Computed values

We ran rev-vdW-DF2 on C adsorbed on Ni/Si-terminated NiSi(010) (with b < a < c, C loading of 1.7 atoms/nm², in its most stable site) and found that its Δz of C from the topmost clean-surface atoms (positive outward) is 0.50 Å, its nearest-neighbor C–Si distance is 1.81 Å, its nearest-neighbor C–Ni distance is 1.95 Å and its q_Bader(C) is -1.77 e.